Computed values

| Compound | Case | Method | Remark | Result |
|---|---|---|---|---|
| bare (010) facet of the β polymorph of Ga2O3 | ordered monolayer of the sulfonic acid C6H6O3S (R-SO3H → RSO3* + H*, R = phenyl, H* on a surface anion), 2.91 molecules per nm², 2 per cell | r2SCAN+rVV10 on rev-vdW-DF2 geometries | this kind of calculation missed its lab check; such changes were mostly too negative | ΔΦ (vacuum level shift, no band bending) -0.82 eV |
| uncoated W2N(001) in the tetragonal β-Mo2N structure type | ordered monolayer of the amine C8H19N (R-NH2 → RNH2*, R = octyl), 5.46 molecules per nm², 1 per cell | rev-vdW-DF2 | this kind of calculation missed its lab check; such changes were mostly too negative; its size may be too small, as electrons can leak through the layer | change in work function after coating (Δφ) -2.53 eV |
| bare Nb(110) surface | ordered monolayer of the carboxylic acid C13H26O2 (R-COOH → RCOO* + ½ H2, R = dodecyl), 5.21 molecules per nm², 2 per cell | rev-vdW-DF2 | this kind of calculation missed its lab check; such changes were mostly too negative; a carboxylate has bent over, and binds through its carbon too | change in work function after coating (Δφ) -1.15 eV |
| adsorbate-free AlN(10-10) | ordered monolayer of the alcohol C8H18O (R-OH → RO* + H*, R = octyl, H* on a surface anion), 3.24 molecules per nm², 1 per cell | BEEF-vdW on rev-vdW-DF2 geometries | this kind of calculation missed its lab check; such changes were mostly too negative | ΔΦ (vacuum level shift, no band bending) 0.19 eV |